Formula & Symmetry & Case & Method & Remark & Result \\
\hline
transition state of the gas-phase protolysis TaH3Cp2 + HI → TaH2Cp2I + H2 & - & on the S = 0 spin surface & ωB97X-D3(BJ) & - & bond-breaking Ta···H distance 2.63 angstrom; Mayer bond order (MBO) of the Ta–H bond being broken 0.14; bond-breaking H···I distance 2.69 angstrom; Mayer bond order (MBO) of the H–I bond being broken 0.00; bond-forming Ta···I distance 3.59 angstrom; Mayer bond order of the forming Ta-I bond 0.45 \\
amorphous In-Zn oxide (In:Zn = 5:1) & - & O atom (bonded to 3 In and 1 Zn; 3.69 Å from the defect) at interstitial H (charge -1; as H on metal; nearest metals In at 1.8 Å, In at 1.9 Å, In at 3.0 Å, In at 3.5 Å and Zn at 3.6 Å) & r2SCAN & not checked against measurements; a learned potential made the glass; usually not the lowest form at this charge; without the cell's charged background, about 0.2 eV higher per unit of positive charge; with the core hole its sign may differ & initial-state contribution to the O 1s binding energy shift from the average over O atoms in the defect-free film 0.41 eV; change in the atom's initial-state O 1s binding energy on introducing the defect 0.11 eV \\
gaseous SnH3(CF3) & - & name: trihydrido(trifluoromethyl)tin & binary-encounter-Bethe (BEB) theory on G0W0 levels//ωB97X-D3(BJ) & this method missed its lab check & peak value of the total electron ionisation cross-section Q_ion 9.68 Å² \\
(101)-oriented alpha-cristobalite SiO₂ with 4.9 Q3 Si-OH surface sites per nm² & - & band of the symmetric N-C stretch of CH3 bonded to N (2 modes per cell) at the reacting site after the step O-H* + Mo(NMe2)4 → O-Mo(NMe2)3* + HNMe2, 1.6 nm² per periodic cell & PBEsol & not checked against measurements; the product may have lower forms & infrared intensity I⊥ (per cell, field perpendicular to the surface plane) 4.1 km/mol \\
one Co adatom on the Al(111) surface biaxially compressed by 1.5% & - & - & PBEsol & the same calculation in r2SCAN+rVV10 missed its lab check on metal adatoms; the adatom is metastable, as it's lower once it enters or rearranges the surface; functionals disagree on its spin & Eb of the adatom relative to the free atom (negative = bound) -4.114 eV \\
Sb substituting for Si at the coincidence interface of Si-terminated NiSi2(111) with O-terminated α-quartz SiO2(0001) & - & one solute atom per 0.88 nm², matched at 7:4 surface cells, rotated by 19.1°, SiO2 strained by 2.4% and 2.4% & PBEsol & the same calculation in r2SCAN missed its lab check; an idealized interface, with no sites tried inside the SiO2; the partner has distorted; the fracture surfaces are metastable; the conductor would break within itself first; the bare oxygen-rich face may have a lower form & free-surface minus interface segregation energy per solute atom (Rice-Wang, negative = embrittling), with the solute on the NiSi₂ fracture surface -0.59 eV \\
hydroxylated α-Al₂O₃(0001), with 15.3 bridging OH per nm² & - & reaction O-H* + Ta(OEt)5 → O-Ta(OEt)4* + EtOH (first ligand exchange), A_cell = 1.37 nm² & rev-vdW-DF2//r2SCAN+rVV10 & r2SCAN+rVV10 missed its lab check on barriers; the path ends above the lowest product, and the step's own rise may be far lower & overall energy barrier including desorption (largest rise from any state to a subsequent one) 1.52 eV \\
beta-Si₃N₄ & #176 & C_Si-Hf_Si, charge -1, spin 1/2, about Cs symmetry, nucleus: N with 1 C at 1.38 Å, 1 Si at 1.69 Å and 1 Hf at 2.03 Å, 1.38 Å from the atom with the most spin & r2SCAN on HSE06 geometries & - & ¹⁴N NQCC 3.27 MHz; spin density integrated over the atom's Voronoi cell 0.020 electrons \\
luzonite AlGa₃As₄ & #215 & Au_Ga, atomically ordered alloy, growth limit most favourable to defect formation, gold and gallium chemical potentials of 0 and -0.83 eV, respectively, measured from the elements & r2SCAN with HSE06 band edges & not converged with the cell's size; a lower state may be missing; not checked against measurements & E_f(q = 0, EF = E_VBM) 1.81 eV \\
monoclinic HfO₂ & #14 & Ca_Hf-W_Hf, charge state 0 & r2SCAN & - & Bader charge of one O atom 1.2 Å from the defect center -1.17 e; Bader charge of one O atom 1.4 Å from the defect center -1.11 e; Bader charge of one O atom 2.4 Å from the defect center -1.17 e; Bader charge of one O atom 2.6 Å from the defect center -1.28 e; q_Bader(O) averaged over 2 atoms 2.7 Å from the defect center -1.33 e; Bader charge of one O atom 3.1 Å from the defect center -1.30 e \\
amorphous In-Zn-O with In:Zn = 1:3 & - & In atom (neighbours O at 2.08, 2.15, 2.24 and 2.31 Å; H at 1.76 Å; nearest metal Zn at 2.95 Å; 1.76 Å from the defect) at interstitial H (charge -1; as H on metal; nearest metals In at 1.8 Å, Zn at 2.5 Å, Zn at 2.6 Å, Zn at 2.7 Å and Zn at 3.2 Å) & r2SCAN & such values missed their lab check, which had only other elements; a learned potential made the glass; usually not the lowest form at this charge & C_Q (e²qQ/h) of ¹¹⁵In -304 MHz; ηQ 0.54 \\
the aqueous oxidation of the Si-H bond of SiF3-H by peracetic acid with HF & - & 3 further explicit waters, etchant at 1 mol/L, its parts already together, multistep oxidation & LC-ωPBE-D3(BJ)/SMD//B3LYP-D4 & this method missed its lab check & free energy of activation ΔG_act (25 °C, max. rise from reactants or any prior minimum, even off-path) 89.6 kJ mol⁻¹; log10 of the pseudo-first-order Eyring rate constant per bond in s⁻¹ at 25 °C and 1 mol/L preassociated etchant -2.9 \\
amorphous indium gallium zinc oxide with an atomic ratio of In:Ga:Zn = 2:1:3 & - & In atom (bonded to 6 O; 3.93 Å from the defect) at an O vacancy (charge 0; the missing O was bonded to 2 In and 1 Zn; nearest metals In at 2.0 Å, Zn at 2.3 Å, In at 2.6 Å, Zn at 2.6 Å and In at 3.0 Å) & r2SCAN & not checked against measurements; a learned potential made the glass; it may ionize in a larger cell; with the core hole its sign may differ & initial-state contribution to the In 1s binding energy shift from the average over In atoms in the defect-free film 0.16 eV; change in the atom's initial-state In 1s binding energy on introducing the defect -0.03 eV \\
polar orthorhombic (Pca21) Hf0.5Zr0.5O2 with Ca on 3.12% of the cation sites and Ta on 6.25% of the cation sites & - & stress-free, one quasi-random Zr15Hf14Ta2CaO64 cell, single domain, axis 1 the long one and 3 along the polarization as counted from fluorite & PBEsol & not checked against measurements & elastic stiffness constant C44 84 GPa; elastic stiffness constant C55 86 GPa; elastic stiffness constant C66 124 GPa \\
gaseous Ni(allyl)2 & - & name: bis(allyl)nickel & binary-encounter-Bethe (BEB) theory on G0W0 levels//ωB97X-D3(BJ) & not checked against measurements & total electron ionization cross section at 50 eV 20.0 Å²; total electron ionization cross section at 70 eV 21.2 Å²; total electron ionization cross section at 100 eV 20.9 Å²; total electron ionization cross section at 200 eV 17.2 Å²; total electron ionization cross section at 500 eV 10.7 Å²; total electron ionization cross section at 1000 eV 6.65 Å² \\
AlSb & F-43m & recoiling Al atom, bonded to 4 Sb, 144-atom cell at 0 K, kicked about 3° off [100], 53° from pointing at a bonded neighbour, on a line that passes 2.0 Å from the Sb atom 4.7 Å ahead, one trajectory after a recoil of 14.3 eV & r2SCAN molecular dynamics & - & instantaneous KE of the primary recoil (t = 406.83 fs) 0.04 eV; instantaneous KE of the primary recoil (t = 608.71 fs) 1.11 eV; instantaneous KE of the primary recoil (t = 912.68 fs) 0.10 eV \\